We ran PBEsol ΔSCF on r2SCAN+rVV10 geometries on a C atom (in C10H24N3W; bonded to 3 H and C; one of 6 alike) of the adsorbed product of the step W(NtBu)2(NMe2)2 → W(NtBu)2(NMe2)* + NMe2* on bare TiN(100) (coverage 0.86 per nm²) (remark: its lab check passed, but had no case like this; the product may have lower forms; the hole is probably overscreened in this small cell) and found that its core-level C 1s binding energy (from the Fermi level, calibrated to one measured line) is 285.42 eV.